{"formula": "CuSmPbSe3", "sg": "Cmcm", "xc": "r2SCAN+rVV10", "splitting of the top two valence bands [eV]": 0.00}
{"formula": "GaCs2P3O10", "sg": "P21/c", "xc": "DFT (r2SCAN)", "splitting of the top two valence bands [eV]": 0.00}